First-principles data

We ran DFT (r2SCAN) on CoMn2CrN (No. 123) and found that its ratio of absorption cross-section to particle volume for a small sphere suspended in water at wavelengths of 400 to 700 nm is 15 μm²/μm³ and its ratio of absorption cross-section to particle volume for a small sphere suspended in water at wavelengths of 700 to 1350 nm is 5.5 μm²/μm³.
When AlNi2Y2 (No. 65) is calculated with DFT (r2SCAN), the ratio of absorption cross-section to particle volume for a small sphere suspended in water at wavelengths of 400 to 700 nm is 19 μm²/μm³ and the ratio of absorption cross-section to particle volume for a small sphere suspended in water at wavelengths of 700 to 1350 nm is 5.7 μm²/μm³.
When Ni2Y (No. 191) is calculated with DFT (r2SCAN), the ratio of absorption cross-section to particle volume for a small sphere suspended in water at wavelengths of 400 to 700 nm is 13 μm²/μm³ and the ratio of absorption cross-section to particle volume for a small sphere suspended in water at wavelengths of 700 to 1350 nm is 4.7 μm²/μm³.
When Zr3GaC2 (P63/mmc) is calculated with DFT (r2SCAN), the ratio of absorption cross-section to particle volume for a small sphere suspended in water at wavelengths of 400 to 700 nm is 15 μm²/μm³ and the ratio of absorption cross-section to particle volume for a small sphere suspended in water at wavelengths of 700 to 1350 nm is 6.3 μm²/μm³.